First-principles data

Within GGA-PBEsol, Sr2SeSO2 (space group #9) is found to have an effective mass of electrons of 0.73 mₑ.

Within rev-vdW-DF2, cesium lithium yttrium fluoride (Cs2LiYF6) (space group #225) is found to have an effective mass of electrons of 0.44 mₑ.

Within GLLB-SC, MoSSe (space group #187) (+3% (0001) biaxial strain, out-of-plane dimension fixed) is found to have an effective mass of electrons of 0.54 mₑ.

TiSiO4 (space group #164) (at a pressure of 4 GPa) was studied in LDA, where its effective mass of electrons equals 1.16 mₑ.

Within PBE+D3, cubic perovskite RbZnF3 (+2% (110) biaxial strain, out-of-plane dimension fixed) is found to have an effective mass of electrons of 0.45 mₑ.

Within PBE+U, Mn2SiMoO7 (space group #8) is found to have an effective mass of electrons of 2.22 mₑ.

LuSH (space group P4/nmm) (on the lattice of LaSH) was studied in LDA (VWN), where its effective mass of electrons equals 0.43 mₑ.

aluminum telluride (Al2Te3) (space group #146) was studied in BLYP, where its effective mass of electrons equals 0.16 mₑ.